First-principles data

## IrGe, (001) film, about 9 Å thick
LDA results
WF: 4.8 eV

## HfSnS₂Se₂ (space group P2/m, #10), nanosheet, 2-layer slab
LDA results
WF: 6.1 eV

## ordered GaTe₀.₅Se₀.₅, substitutional Cd on the Ga site (next to 1 Ga and 3 Te) in a sheet, x_Cd = 5.56%
r²SCAN results
remark: doubtful
WF: 5.7 eV

## ScPdZn (1 0 0) (space group Cmcm, #63), 8.5 Å thin film
PBEsol results
WF: 4.1 eV